MgHfCo4 (F-43m, No. 216); r2SCAN meta-GGA; volume: 13.3 Å³ per atom
(10-14)-oriented NaScS2 surface (R-3m, No. 166); r2SCAN meta-GGA; ionization potential: 5.47 eV
Tl2MgGeSe4 (C2/c, No. 15); r2SCAN+rVV10; shear modulus: 7 GPa; Young's modulus: 20 GPa
(211)-oriented ScMgZn2 surface (Fm-3m, No. 225); r2SCAN meta-GGA; work function: 3.70 eV
K2AgAuS2 (C2/m, No. 12); r2SCANh, of the electrons alone, at long wavelengths; birefringence: 0.418; refractive index: 1.918
InAlO3 (R3c, No. 161); r2SCAN meta-GGA; density: 6.20 g/cm³; energy above competing phases: 61 meV/atom; cohesive energy: 5.41 eV/atom
NaBaHgBi (F-43m, No. 216); r2SCAN+rVV10; net moment: 0.00 μB per atom
Ba2CuWO6 (Cmc21); r2SCAN+U; shear modulus: 53.6 GPa; Young's modulus: 137 GPa
rock salt lithium fluoride; r2SCAN, of the electrons alone, at long wavelengths; birefringence: 0.000; refractive index: 1.412 [experiment: refractive index = 1.39 (average index)]
(110)-oriented Li3InBi2 surface (I-42d, No. 122); r2SCAN+rVV10; ionization potential: 4.15 eV
half-Heusler ZrNiSn (F-43m); r2SCAN meta-GGA; lattice thermal conductivity along a at 300 K by the Boltzmann equation in r2SCAN: 17.89 W/(m K); lattice thermal conductivity along b at 300 K by the Boltzmann equation in r2SCAN: 17.89 W/(m K); lattice thermal conductivity along c at 300 K by the Boltzmann equation in r2SCAN: 17.89 W/(m K); free path beyond which half of the heat is carried at 300 K by the Boltzmann equation in r2SCAN: 47.3 nm; mean lattice thermal conductivity with one isotope of each element at 300 K by the Boltzmann equation in r2SCAN: 19.95 W/(m K); share of the heat-carrying phonons' scattering that is by four-phonon collisions at 300 K by the Boltzmann equation in r2SCAN: 4.2 % [experiment: thermal conductivity = 9 W/(m K) (half-Heusler, MgAgAs type, 298 K), thermal conductivity = 11.14 W/(m K) (half-Heusler, 298 K)]
gamma-indium(II) selenide (R3m, No. 160), bands: hse06, direction: fastest, kelvin: 300, field: 20, length: 50; ensemble Monte Carlo (on r2SCAN's valleys corrected by HSE06); maximum drift velocity of electrons: 1.38 10⁷ cm/s; field at which electrons reach 90% of their maximum velocity: 11 kV/cm; field at the electrons' peak velocity: 16 kV/cm; fall of the electrons' velocity between the field of its maximum and twice that field: 33 %; drift velocity of electrons at 20 kV/cm: 1.32 10⁷ cm/s; mean energy of electrons at 20 kV/cm: 0.263 eV
Sc3NbB6 (Amm2, No. 38); r2SCAN meta-GGA; density: 4.45 g/cm³; energy above competing phases: 68 meV/atom; cohesive energy: 6.36 eV/atom; states at Fermi level: 0.34 per eV per atom
AgGaSi2As4 (I-42m, No. 121), temperature: 300, grain: 50; Boltzmann equation in PET-MAD, on a structure that the potential relaxed and DFT didn't; mean lattice thermal conductivity in grains of 50 nm at 300 K by the Boltzmann equation in a learned potential: 3.15 W/(m K)
B3ON2H (Cm); r2SCAN+rVV10; shear modulus: 31 GPa; Young's modulus: 77 GPa
SnGeBr8 (F-43m, No. 216); HSE06 hybrid DFT; theoretical band gap: 3.11 eV